Crystal; Symmetry; System; Theory; Theoretical E_gap [eV]; lab value
GePtO4; I4_1md, No. 109; -; DSH; 3.64; -
La2Ag2SbP; P-6m2, No. 187; -; HSE06; 0.00; -
In3Ga3SeS2Te3; P1, No. 1; -; HSE06+D3(BJ); 1.03; -
SnSi2Ge3N8; Pm, No. 6; -; HSE06; 3.79; -
AgAl2S3I; Cm, No. 8; -; r2SCAN+SOC; 2.35; -
Bi2S2BrI; Pmm2, No. 25; in the Lu2S2BrI lattice; LDA; 1.28; -
Cd2Zn3S2Se3; R3m, No. 160; +1% (11-20) biaxial strain; PBEsol; 0.58; -
Zr-Cd compound Zr5Cd; Cmmm, No. 65; -; r²SCAN; 0.00; -
In6PSb4As; C2, No. 5; -; HSE06; 0.35; -
PtS2; P63mc; -; B3LYP; 1.94; PtS2 (P-3m1): band gap 0.95 eV
LiH3N3C3O3Cl; R3m, No. 160; -; OFR2; 4.66; -
NiTeSe; P3m1, No. 156; in the PdTeSe lattice; r2SCAN+SOC; 0.00; -